According to harmonic transition-state theory on optB88-vdW//rev-vdW-DF2, AlH2F(ads) → AlHF(ads) + H(ads) on the Ru(0001) surface (remark: the same calculation in rev-vdW-DF2 missed its lab check on barriers) has a log10 of the backward rate constant in site⁻¹ s⁻¹ at 300 °C and unit coverages of 12.6 and a log10 of the reactive uptake coefficient per gas-surface collision at T = 300 °C of 0.0.

At the harmonic transition-state theory on optB88-vdW//rev-vdW-DF2 level, *Mo(CH3)Cl4 + *H → *MoCl4 + *CH4 on Mo(110) (remark: the same calculation in rev-vdW-DF2 missed its lab check on barriers; the path may rise further; only an estimate, as no saddle converged; a reactant or product has no intact minimum; further bonds break past the saddle) shows a log10 of the backward rate constant in site⁻¹ s⁻¹ at 300 °C and unit coverages of 2.4.

At the harmonic transition-state theory on RPBE//rev-vdW-DF2 level, Al(C2H5)2(acac)* → Al(C2H5)2* + acac* on IrAl(110) (Al/Ir termination) (acac: acetylacetonate) (remark: the barrier may be far too high, as the path may not begin at the reactant's lowest pose) shows a log10 of the backward rate constant in site⁻¹ s⁻¹ at 300 °C and unit coverages of 9.7 and a log10 of the reactive uptake coefficient per gas-surface collision at T = 300 °C of -18.0.

According to harmonic transition-state theory on optB88-vdW//rev-vdW-DF2, CH3O(ads) → CH3(ads) + O(ads) on Si-terminated NbSi2(10-12) (remark: the same calculation in rev-vdW-DF2 missed its lab check on barriers; the surface itself rearranges; a structure isn't fully relaxed) has a log10 of the backward rate constant in site⁻¹ s⁻¹ at 300 °C and unit coverages of -8.4.